Simulation summary

| compound | space group | functional | ρ_calc [g/cm³] | average nearest-neighbor distance ⟨dNN⟩ [Å] | lattice constant a [Å] | Ga-site bond length averaged over the 4 nearest neighbours [Å] |
|---|---|---|---|---|---|---|
| Ga4Sb3P | P-43m | r2SCAN | 5.283 | 2.512 | 5.965 | 2.585 |